Calculated properties

Formula & System & Theory & Remark & Effective coordination number of Ti & Largest displacement of Ti from its ideal site [Å] & Mean bond length of Al [Å] & Shortest bond of Al [Å] & Effective coordination number of Al & Largest displacement of Al from its ideal site [Å] \\
\hline
perovskite-type BaTiO3 incorporating 1 Al on the Ti sublattice and 1 H in the interstices per 8 formula units & most stable of the configurations tested, unstressed, P1 space group & r2SCAN+rVV10 & not checked against measurements & 5.2 & 0.28 & 1.971 & 1.929 & 5.9 & 0.07 \\